DFT results

laurionite (Pb(OH)Cl)
functional: r²SCAN
formation enthalpy: -1.3 eV/atom
experiment: formation enthalpy -110.1 kcal/mol (laurionite)

MnCr2SbO8 (Cmmm, orthorhombic)
functional: r2SCAN+U
formation enthalpy: -2.0 eV/atom

Ba2Sr3In5Sn (P-6m2, hexagonal)
functional: r²SCAN
formation enthalpy: -0.6 eV/atom

LaCeCu2Ge2 (P-3m1, trigonal)
functional: r²SCAN
formation enthalpy: -0.7 eV/atom

TaNiIrGa (I-4m2, tetragonal)
functional: r²SCAN
formation enthalpy: -0.5 eV/atom

Rb5CoO2Se (P4/mmm)
functional: r2SCAN+rVV10
formation enthalpy: -1.2 eV/atom

TiNbC (R-3m)
functional: r²SCAN
formation enthalpy: -0.6 eV/atom

Ca2LaPaS6 (R3, rhombohedral)
functional: r2SCAN+rVV10
formation enthalpy: -2.2 eV/atom